Within HSE06, P on N's site next to P on N's site in wurtzite GaN [P63mc] (charge +1, spin 1/2, about Cs symmetry, nucleus: Ga with 3 N at 1.92 to 1.93 Å and 1 P at 2.24 Å, 2.24 Å from the atom with the most spin, mean of 2 alike) (remark: this charge is never the stable one; the isotropic part lacks core polarization) is found to have a principal ⁶⁹Ga hyperfine value (smallest in size) of -24.1 MHz, a principal ⁶⁹Ga hyperfine value (middle in size) of -25.3 MHz and a principal ⁶⁹Ga hyperfine value (largest in size) of -28.2 MHz.